Simulation summary

Q: What does rev-vdW-DF2 give for solid Mo(C11H19N2)2(NtBu)2 (C11H19N2 has SMILES CC(C)(C)c1cc(C(C)(C)C)[n-]n1) (molecular crystal, SG P21/c, 4 f.u./primitive cell)?
A: The d<sub>avg</sub>(Mo–N) is 2.047 Å, the shortest H···H contact between neighboring molecules is 2.19 Å, the shortest intermolecular C···H distance is 2.79 Å and the shortest C···C contact between neighboring molecules is 3.52 Å.

Q: What does PBEsol ΔSCF on r2SCAN+rVV10 geometries give for a surface Hf atom (bonded to 7 O; 1.4 Å below the surface's top heavy atom; one of 3 alike) of clean m-HfO<sub>2</sub>(-111) (remark: its lab check passed, but had no case like this; less sure for a transition metal in a compound)?
A: The Hf 4f7/2 binding energy shift relative to the substrate peak is -0.22 eV.

Task: estimate the rev-vdW-DF2 result for an adsorbed hydrogen atom on Si-terminated TiSi<sub>2</sub>(111) (C54 phase) in the presence of 8.8 preadsorbed Si atoms per nm² (in-plane cell area 1.36 nm²).
Answer: d<sub>min</sub>(H–Si), adsorbate H to surface Si 1.50 Å

Q: What does rev-vdW-DF2 give for a single Ru_ad on Si(111) with all top-layer Si atoms singly Cl-terminated (remark: the same calculation in r2SCAN+rVV10 missed its lab check on barriers; the adatom is metastable, as it's lower once it enters or rearranges the surface; it may sink or react before it hops; it lies within the top layers, so is no ordinary adatom)?
A: The lowest hopping diffusion barrier is 1.080 eV.

Q: What does PBEsol give for the solute element Sn at the (110)-oriented free surface of molybdenum (space group Im-3m) (Sn atom adsorbed at the step, Sn–Sn spacing 8.1 Å along it, steps running along [1-11] between 11.5 Å terraces on non-reconstructed vicinal (5 4 -1))?
A: The vertical distance above the unrelaxed step edge is 0.04 Å, the lateral position relative to the bulk-terminated step edge (lower-terrace side positive) is 2.55 Å and the shortest Sn-Mo interatomic distance is 2.80 Å.

Q: What does LAK + Boltzmann transport with a constant mean free path give for Ba<sub>3</sub>CrN<sub>3</sub> (space group P6<sub>3</sub>/m) (cell and coordinates from the r²SCAN meta-GGA) (remark: not checked against measurements; the structure isn't fully relaxed)?
A: The three-axis-averaged transverse orbital Δρ/ρ(0) at Bℓ = 100 T nm (ℓ the mean free path) is 0.54 %, the three-axis-averaged transverse orbital Δρ/ρ(0) at Bℓ = 1000 T nm (ℓ the mean free path) is 43 %, the relative resistivity change from orbital motion in a longitudinal magnetic field, averaged over three axes at Bℓ = 100 T nm is 0.36 % and the relative resistivity change from orbital motion in a longitudinal magnetic field, averaged over three axes at Bℓ = 1000 T nm is 23 %.

Task: estimate the r2SCAN+rVV10 result for acetone adsorbed on α-cristobalite SiO2(101) with 2.4 OSiMe3 and 2.4 OH per nm² (undissociated, 0.61 molecules/nm²) (remark: distant slab atoms move, so it may depend on the cell's size; one of several forms of this termination; at best metastable, as a reacted form is lower in r2SCAN+rVV10).
Answer: deformation energy of the substrate 0.21 eV, ΔE<sub>def</sub> of the adsorbate 0.03 eV, interaction energy between the deformed adsorbate and the deformed surface -0.92 eV and nonlocal dispersion contribution to the adsorption energy -0.34 eV

Q: What does r2SCAN+rVV10//rev-vdW-DF2 give for GeF<sub>4</sub> in solid form (I-43m molecular crystal with 1 formula unit in the primitive unit cell) (remark: the same calculation in rev-vdW-DF2 missed its lab check on differences between like compounds; melting and decomposition are ignored)?
A: The log₁₀(P<sub>sat</sub>/Pa) at -175 °C is -14.1, the log₁₀(P<sub>sat</sub>/Pa) at -125 °C is -4.8, the log₁₀(P<sub>sat</sub>/Pa) at -75 °C is -0.3, the log₁₀(P<sub>sat</sub>/Pa) at 25 °C is 4.1 and the T<sub>sub</sub> at a vapor pressure of 1 Torr is 242 K.

Task: estimate the r2SCAN+rVV10 result for O<sub>2</sub> group replacing one Se atom in a suspended 1T-SnSe<sub>2</sub> monolayer (remark: one charge is never the lowest in HSE06 (negative U); such values missed their lab check).
Answer: transition level ε(+/0) measured from the VBM -0.13 eV, transition level ε(+/0) measured down from the CBM 1.23 eV and ε(+1/0) − E<sub>vac</sub> -6.46 eV

Task: estimate the r2SCAN result for Al-site Cu at the symmetric tilt grain boundary with (112) boundary plane and [1-10] tilt axis in θ-CuAl<sub>2</sub> (occupying an Al lattice site 0.9 Å away from the interface plane, one antisite in 0.83 nm²) (remark: not checked against measurements).
Answer: segregation energy relative to a substitutional site in bulk CuAl<sub>2</sub> (negative = favorable segregation) -0.50 eV

Task: estimate the LAK on r2SCAN geometries result for an O atom (bonded to 3 In; to 4 In without the defect; 2.80 Å from the defect) at an O vacancy (charge +2; the missing O was bonded to 4 In; nearest metals In at 2.2 Å, In at 2.5 Å, In at 2.6 Å, In at 2.6 Å and Zn at 2.9 Å) in amorphous In-Zn oxide (In:Zn = 1:3) (remark: such values missed their lab check; a learned potential made the glass).
Answer: C_Q(¹⁷O) -3.19 MHz

Task: estimate the HSE06-D3(BJ)//r2SCAN+rVV10 result for the reaction Zn* + PMe3(g) → Zn(PMe3)* at a top Zn atom (originally bonded to 5 F) on ZnF2(110) (1.65 nm² cell) (remark: not checked against measurements).
Answer: reaction energy for uptake of the ligand -1.90 eV

Q: What does r2SCAN give for a-InGaZnO (In:Ga:Zn = 2:2:1) with one O atom replaced by Cl (charge +1, as a chloride ion, with Cl bonded to In at 2.57 Å, In at 2.58 Å, Zn at 2.76 Å, In at 2.95 Å) (remark: a learned potential made the glass)?
A: The highest local vibrational mode frequency of the defect (harmonic, frozen host) is 259 cm^-1 and the Bader effective charge of that Cl is -0.66 e.

Task: estimate the ωB97M-V/SMD//B3LYP-D4 result for the breaking of the germanium–germanium bond in GeH<sub>2</sub>(GeH<sub>3</sub>)-GeH<sub>3</sub> (a molecular model of germanium) by the OH⁻ anion with the N(CH<sub>3</sub>)<sub>4</sub>⁺ cation in water (3 additional explicit water molecules, 1 M preassociated etchant, direct pathway without adduct formation) (remark: this method missed its lab check).
Answer: ΔG<sub>RC</sub> relative to isolated reactants (T = 25 °C) 20.2 kJ/mol, Gibbs energy with respect to the infinitely separated reactants of the intermediate with the bond cleaved and a new group attached to the centre at 25 °C 74.0 kJ/mol, TS2 free energy referenced to the free reactants (H-transfer step, T = 25 °C) 100.5 kJ/mol and relative Gibbs energy of the post-reaction complex (25 °C, separated reactants as zero) 31.0 kJ/mol

Q: What does r2SCAN give for an additional H atom in a-Mo<sub>2</sub>C (mean over cells, at the highest saddle of the easiest endless path) (remark: a learned potential made the glass)?
A: The distance from H to the nearest host atom is 1.76 Å and the coordination number of H is 3.

Q: What does PBE0-D3(BJ)//ωB97X-D3(BJ) give for gaseous SiHF2 (name: difluorosilyl radical)?
A: The adiabatic ionization potential is 8.51 eV.